{"compound": "Cu2MnF8", "space_group": "I-42m", "method": "r2SCAN+U", "spacing between the uppermost valence band and the next one of like spin [eV]": 0.65}
{"compound": "KTl2PuF6", "space_group": "C2/m, No. 12", "method": "r2SCAN shifted to the HSE06 gap", "calculated absorption onset relative to the band gap [eV]": 0.92, "direct optical absorption onset E_onset at 10 μm⁻¹ [eV]": 6.78, "coefficient of direct absorption for 589 nm light [per μm]": 0.00, "photovoltaic efficiency limit of a 0.5 μm film from direct optical transitions [%]": 7.4}
{"compound": "LaRhSi", "space_group": "P213", "method": "r2SCAN meta-GGA", "G [GPa]": 19.2, "Young's modulus E [GPa]": 54.3, "Poisson's coefficient ν": 0.41, "D_calc [g cm⁻³]": 6.86, "bulk modulus (K) [GPa]": 106, "elastic anisotropy index Aᵁ": 0.84}
{"compound": "ordered Mg0.5Cd0.5I2", "space_group": "R-3m, No. 166", "method": "HSE06 hybrid DFT", "calculated bandgap energy [eV]": 3.3}